Calculated properties

r2SCAN shifted to the HSE06 gap run on SrCaSn2O6 [#26] finished: direct absorption edge (α = 1 μm⁻¹) = 4.22 eV, calculated energy difference ΔE (absorption onset minus band gap) = 0.40 eV, direct absorption edge (α = 10 μm⁻¹) = 4.65 eV, direct-transition absorption coefficient α(589 nm) = 0.00 per μm, ideal PCE at 0.5 μm absorber thickness (direct transitions only) = 0.0 %
r2SCAN+rVV10 shifted to the HSE06 gap run on C12H12Br2CdN2 [#15] finished: direct absorption edge (α = 1 μm⁻¹) = 3.77 eV, calculated energy difference ΔE (absorption onset minus band gap) = 0.03 eV, direct absorption edge (α = 10 μm⁻¹) = 4.25 eV, direct-transition absorption coefficient α(589 nm) = 0.00 per μm, ideal PCE at 0.5 μm absorber thickness (direct transitions only) = 0.2 %
r2SCAN shifted to the HSE06 gap run on SrB2S4 [#87] finished: direct absorption edge (α = 1 μm⁻¹) = 4.01 eV, calculated energy difference ΔE (absorption onset minus band gap) = 0.21 eV, direct absorption edge (α = 10 μm⁻¹) = 4.56 eV, direct-transition absorption coefficient α(589 nm) = 0.00 per μm, ideal PCE at 0.5 μm absorber thickness (direct transitions only) = 0.1 %
r2SCAN+rVV10 shifted to the HSE06 gap run on SnCO3 (tin(II) carbonate) [#62] finished: direct absorption edge (α = 1 μm⁻¹) = 5.13 eV, calculated energy difference ΔE (absorption onset minus band gap) = 0.35 eV, direct absorption edge (α = 10 μm⁻¹) = 5.17 eV, direct-transition absorption coefficient α(589 nm) = 0.00 per μm, ideal PCE at 0.5 μm absorber thickness (direct transitions only) = 0.0 %
r2SCAN shifted to the HSE06 gap+SOC run on BiZr3F15 [#2] finished: direct absorption edge (α = 1 μm⁻¹) = 6.61 eV, calculated energy difference ΔE (absorption onset minus band gap) = 0.05 eV, direct absorption edge (α = 10 μm⁻¹) = 6.61 eV, direct-transition absorption coefficient α(589 nm) = 0.00 per μm, ideal PCE at 0.5 μm absorber thickness (direct transitions only) = 0.0 %
r2SCAN+rVV10 shifted to the HSE06 gap run on Rb4InI5 [#79] finished: direct absorption edge (α = 1 μm⁻¹) = 3.51 eV, calculated energy difference ΔE (absorption onset minus band gap) = 0.01 eV, direct absorption edge (α = 10 μm⁻¹) = 3.51 eV, direct-transition absorption coefficient α(589 nm) = 0.00 per μm, ideal PCE at 0.5 μm absorber thickness (direct transitions only) = 1.2 %
r2SCAN+rVV10 shifted to the HSE06 gap run on RbNaGa2Br8 [#148] finished: direct absorption edge (α = 1 μm⁻¹) = 4.81 eV, calculated energy difference ΔE (absorption onset minus band gap) = 0.02 eV, direct absorption edge (α = 10 μm⁻¹) = 5.26 eV, direct-transition absorption coefficient α(589 nm) = 0.00 per μm, ideal PCE at 0.5 μm absorber thickness (direct transitions only) = 0.0 %
r2SCAN shifted to the HSE06 gap run on alpha-cristobalite-type beryllium fluoride finished: direct absorption edge (α = 1 μm⁻¹) = 11.32 eV, calculated energy difference ΔE (absorption onset minus band gap) = 0.65 eV, direct absorption edge (α = 10 μm⁻¹) = 11.65 eV, direct-transition absorption coefficient α(589 nm) = 0.00 per μm, ideal PCE at 0.5 μm absorber thickness (direct transitions only) = 0.0 %
r2SCAN shifted to the HSE06 gap run on Ba5Dy8Zn4O21 [#87] (remark: 4f levels left out) finished: direct absorption edge (α = 1 μm⁻¹) = 5.41 eV, calculated energy difference ΔE (absorption onset minus band gap) = 0.55 eV, direct absorption edge (α = 10 μm⁻¹) = 5.96 eV, direct-transition absorption coefficient α(589 nm) = 0.00 per μm, ideal PCE at 0.5 μm absorber thickness (direct transitions only) = 0.0 %
r2SCAN shifted to the HSE06 gap run on LiHgPO4 [P-421m] finished: direct absorption edge (α = 1 μm⁻¹) = 4.94 eV, calculated energy difference ΔE (absorption onset minus band gap) = 1.30 eV, direct absorption edge (α = 10 μm⁻¹) = 5.45 eV, direct-transition absorption coefficient α(589 nm) = 0.00 per μm, ideal PCE at 0.5 μm absorber thickness (direct transitions only) = 0.0 %
r2SCAN shifted to the HSE06 gap run on CsYBeF6 [P21/m] finished: direct absorption edge (α = 1 μm⁻¹) = 9.99 eV, calculated energy difference ΔE (absorption onset minus band gap) = 0.17 eV, direct absorption edge (α = 10 μm⁻¹) = 10.60 eV, direct-transition absorption coefficient α(589 nm) = 0.00 per μm, ideal PCE at 0.5 μm absorber thickness (direct transitions only) = 0.0 %
r2SCAN shifted to the HSE06 gap run on monoclinic scandium oxyfluoride finished: direct absorption edge (α = 1 μm⁻¹) = 6.54 eV, calculated energy difference ΔE (absorption onset minus band gap) = 0.14 eV, direct absorption edge (α = 10 μm⁻¹) = 6.63 eV, direct-transition absorption coefficient α(589 nm) = 0.00 per μm, ideal PCE at 0.5 μm absorber thickness (direct transitions only) = 0.0 %
r2SCAN shifted to the HSE06 gap run on La3NiInS7 [#173] finished: direct absorption edge (α = 1 μm⁻¹) = 3.03 eV, calculated energy difference ΔE (absorption onset minus band gap) = 0.07 eV, direct absorption edge (α = 10 μm⁻¹) = 3.12 eV, direct-transition absorption coefficient α(589 nm) = 0.00 per μm, ideal PCE at 0.5 μm absorber thickness (direct transitions only) = 4.1 %
r2SCAN shifted to the HSE06 gap run on Ca4N2HBr [#166] finished: direct absorption edge (α = 1 μm⁻¹) = 3.41 eV, calculated energy difference ΔE (absorption onset minus band gap) = 0.16 eV, direct absorption edge (α = 10 μm⁻¹) = 3.67 eV, direct-transition absorption coefficient α(589 nm) = 0.00 per μm, ideal PCE at 0.5 μm absorber thickness (direct transitions only) = 1.7 %
r2SCAN+rVV10 shifted to the HSE06 gap run on K3GdI6 [#5] finished: direct absorption edge (α = 1 μm⁻¹) = 4.44 eV, calculated energy difference ΔE (absorption onset minus band gap) = 0.19 eV, direct absorption edge (α = 10 μm⁻¹) = 5.45 eV, direct-transition absorption coefficient α(589 nm) = 0.00 per μm, ideal PCE at 0.5 μm absorber thickness (direct transitions only) = 0.0 %
r2SCAN+rVV10 shifted to the HSE06 gap run on C28H18Br4CuF2N2O2 [#5] finished: direct absorption edge (α = 1 μm⁻¹) = 2.97 eV, calculated energy difference ΔE (absorption onset minus band gap) = 0.01 eV, direct absorption edge (α = 10 μm⁻¹) = 3.92 eV, direct-transition absorption coefficient α(589 nm) = 0.00 per μm, ideal PCE at 0.5 μm absorber thickness (direct transitions only) = 1.8 %